Calculated properties

[GGA-PBEsol] ScGaInN3 (Pm), (1,1) superlattice: mean distance from Ga to its 4 nearest neighbours = 1.994 Å, mean distance from Sc to its 4 nearest neighbours = 2.091 Å
[GGA-PBE] FeCo2BSn (P4/mmm): density of states within about 0.4 eV of the Fermi level = 0.860 states/eV per atom, spin polarisation near the Fermi level = -19.33 %, largest spin moment on one atom = 0.850 μB
[MACE-MPA-0 (machine-learned potential)] HfNbCN (R3m), (4,4) superlattice: volume = 12 Å³/atom
[revPBE+D3(BJ)] antifluorite Rb2Se (Fm-3m): calculated band gap = 2.2 eV
[r2SCAN meta-GGA] Co2Pd2Si3Ge (Pm) (remark: doubtful: it includes the strain energy of another functional's geometry): energy of formation = -0.4 eV/atom
[PBE+D3(BJ)] WSSe, two-dimensional crystal, parallel-stacked bilayer, Se on top of W (remark: doubtful): ionization energy = 5.7 eV
[PBE+D3] hexagonal InGaO3 (P6_3/mmc): calculated band gap = 1.5 eV; vs experiment: InGaO3 (β-Ga2O3 type, C2/m): band gap 3.3 eV (approximate)
[GGA-PBE] CdHgSSe (R3m): lattice constant a = 4.313 Å, lattice constant c = 21.15 Å, density = 6.201 g/cm³, mean distance to the nearest neighbour = 2.619 Å, mean distance from Hg to its 4 nearest neighbours = 2.660 Å
[PBE+D3(BJ)] Sb2SeTe2, two-dimensional crystal, bilayer, parallel stacking, Se above subsurface Te (remark: doubtful): electron affinity = 4.1 eV
[PET-OMat-S (machine-learned potential)] PdNiTe2Se2 (P2/m), (1,1) superlattice: bulk modulus = 53 GPa
[PBE0@PBE] SrBaHfZrO6 (P4/mmm), (2,2) superlattice: calculated band gap = 5.9 eV
[r2SCAN meta-GGA] CdMg3S4 (Cm): mean distance from S to its 4 nearest neighbours = 2.474 Å